DFT results

We ran BEEF-vdW on manganese replacing iron in L12 PtFe3 (space group Pm-3m, cubic) (1-in-24 replacement) and found that its DOS within ~0.4 eV of E_F is 1.127 states/eV per atom, its spin polarisation near the Fermi level is -40.65 %, its total magnetic moment per cell is 66.69 μB and its maximum site-projected spin moment is 3.146 μB.
We ran PBEsol on a neutral missing lanthanum atom (14-fold site) in La2O (space group P4/mmm, tetragonal) (supercell of 24 atoms) and found that its DOS within ~0.4 eV of E_F is 0.901 states/eV per atom.
When lead replacing hafnium in NbTa2HfC4 (space group R3m, rhombohedral) (1-in-4 replacement) is calculated with PBEsol, the DOS within ~0.4 eV of E_F is 0.322 states/eV per atom.
When HfNb2TaO8 (space group Pmmm, orthorhombic) is calculated with PBEsol, the DOS within ~0.4 eV of E_F is 0.450 states/eV per atom.
We ran r²SCAN on Y2TiNbSi2 (space group P-4m2) and found that its DOS within ~0.4 eV of E_F is 0.681 states/eV per atom and its maximum site-projected spin moment is 0.187 μB.
When a neutral gallium-on-scandium antisite in Sn2Ga3FeSc3 (space group P-62m, hexagonal) (supercell of 27 atoms) is calculated with PBEsol, the DOS within ~0.4 eV of E_F is 0.439 states/eV per atom.
When Mg4PdAg2Sn (space group C2/m) is calculated with r²SCAN, the DOS within ~0.4 eV of E_F is 0.270 states/eV per atom.
When tantalum replacing molybdenum in Chevrel-phase Mo6NpSe8 (space group R-3, rhombohedral) (1-in-12 replacement) is calculated with N12, the DOS within ~0.4 eV of E_F is 0.612 states/eV per atom, the spin polarisation near the Fermi level is 43.90 %, the total magnetic moment per cell is 7.484 μB and the maximum site-projected spin moment is 3.875 μB.